Calculated properties

compound & case & method & remark & result \\
\hline
alpha-cristobalite SiO2 (101) surface carrying 4.9 × 10¹⁴ single silanols/cm² & band of the antisymmetric C-H stretch of CH3 bonded to N (the 3rd highest in wavenumber of 3 such; 2 modes per cell) at the reacting site after the step O-H* + Mo(NtBu)2(NMe2)2 → O-Mo(NtBu)2(NMe2)* + HNMe2, 1.6 nm² surface cell & rev-vdW-DF2 & not checked against measurements; the product may have lower forms & absolute IR intensity A per cell (E-field perpendicular to the surface) 71 km/mol \\
otherwise H-covered Si(110) & band of the Ge-Si stretch of SiH3 bonded to Ge (mixed with the motion of the slab's own bonds; one mode per cell) at the reacting site after the step SiH4(g) → SiH3* + H* (at two bonded surface atoms (bare Ge and bare Ge)), 1.3 nm² cell & DFT (PBEsol) & not checked against measurements; the product may have lower forms & absolute IR intensity A per cell (E-field perpendicular to the surface) 0.0 km/mol \\
Cl–Ge(111) (one Ge–Cl bond per surface Ge) & band of the Ge-Cl stretch of Cl bonded to Ge (mixed with the motion of the slab's own bonds; 9 modes per cell), 1.2 nm² surface cell & r²SCAN+rVV10 & not checked against measurements; this method's intensities are noisy on Si and Ge, and weak ones by twofold or more & absolute IR intensity A per cell (E-field perpendicular to the surface) 50 km/mol \\
hydroxyl-covered (0001) face of alpha-Al2O3 with 15.3 bridged OH groups/nm² & band of the Al-O stretch of OH bonded to two Al and Hf (mixed with the motion of the slab's own bonds; skeletal bend at Al bonded to six O; one mode per cell) at the reacting site before the step O-HfCl3* + H2O → O-HfCl2(OH)* + HCl (earlier: HfCl4 binds at O-H and loses Cl as HCl), 1.4 nm² surface cell & DFT (PBEsol) & not checked against measurements; less sure, as it couples to atoms that were held; rough, from few k-points & in-plane IR intensity per cell (x + y) 280 km/mol \\
hydroxylated m-HfO2(-111) with 2.3 terminal and 2.3 bridging OH groups per nm² & band of the Hf-Cl stretch of Cl bonded to Hf (mixed with the skeletal bend at Hf bonded to three Cl and three O; skeletal bend at Hf bonded to Cl and six O; one mode per cell) at the reacting site before the step O-HfCl3* + H2O → O-HfCl2(OH)* + HCl (earlier: HfCl4 binds at O-H and loses Cl as HCl), 1.3 nm² surface cell & r²SCAN+rVV10 & not checked against measurements; less sure, as it couples to atoms that were held & absolute IR intensity A per cell (E-field perpendicular to the surface) 19 km/mol \\
β-Si3N4(0001) with NH2 and NH coverages of 6.0 and 6.0 nm⁻² & band of the symmetric N-H stretch of weakly hydrogen-bonded NH2 bonded to Hf and Si (one mode per cell) at the reacting site before the step N-HfCl3* + NH3 → N-HfCl2(NH2)* + HCl (earlier: HfCl4 binds at N-H and loses Cl as HCl), 1.5 nm² surface cell & DFT (PBEsol) & not checked against measurements & absolute IR intensity A per cell (E-field perpendicular to the surface) 1.1 km/mol \\
W(110) (clean) & band of the up-and-down vibration of H bonded to three W (mixed with the in-plane vibration of H bonded to three W; 2 modes per cell) at the reacting site after the step H2 → H* + H* (H2 dissociates at a bond to H), 1.1 nm² surface cell & DFT (PBEsol) & not checked against measurements; the product may have lower forms & absolute IR intensity A per cell (E-field perpendicular to the surface) 0.2 km/mol \\
hydroxylated (010) surface of β-Ga2O3 with terminal and bridging OH densities of 5.8 and 5.8 nm⁻² respectively & band of the bend of OH bonded to Ga (mixed with the bend of OH bonded to two Ga; the 4th highest in wavenumber of 4 such; 2 modes per cell), 1.4 nm² surface cell & DFT (PBEsol) & not checked against measurements; rough, from few k-points & in-plane IR intensity per cell (x + y) 78 km/mol \\